Calculated properties

We ran r2SCAN on Ni substituting for Al at the Σ7 (321)[-111] symmetric tilt grain boundary in CsCl-type NiAl (Al-site substitution 2.1 Å off the boundary plane, one antisite per 0.92 nm² of boundary) (remark: not checked against measurements) and found that its segregation energy from a substitutional site in bulk NiAl (negative if bound) is -0.52 eV.